Computed values

Within transition-state theory on RPBE with r2SCAN+rVV10's prefactor, an isolated Pb adatom on Cu(100) (remark: the same calculation in r2SCAN+rVV10 missed its lab check on barriers) is found to have a jump rate per path along the easiest diffusion direction at 25 °C of 8.5e+06 s⁻¹, a jump rate per path along the easiest diffusion direction at 100 °C of 9.6e+07 s⁻¹, a jump rate per path along the easiest diffusion direction at 250 °C of 1.5e+09 s⁻¹ and a jump rate per path along the easiest diffusion direction at 400 °C of 6.9e+09 s⁻¹.
a single Mn adatom on Pd(111) was studied in transition-state theory on PBEsol (remark: the same calculation in r2SCAN+rVV10 missed its lab check on barriers), where its jump rate per path along the easiest diffusion direction at 25 °C equals 4.4e+10 s⁻¹ and its jump rate per path along the easiest diffusion direction at 100 °C equals 9.9e+10 s⁻¹.
an isolated Na adatom on Pt(111) was studied in transition-state theory on PBEsol with r2SCAN+rVV10's prefactor (remark: the same calculation in r2SCAN+rVV10 missed its lab check on barriers; only a scale, as the barrier is under 3 kT), where its jump rate per path along the easiest diffusion direction at 25 °C equals 4.9e+11 s⁻¹, its jump rate per path along the easiest diffusion direction at 100 °C equals 6e+11 s⁻¹, its jump rate per path along the easiest diffusion direction at 250 °C equals 7.6e+11 s⁻¹ and its jump rate per path along the easiest diffusion direction at 400 °C equals 8.7e+11 s⁻¹.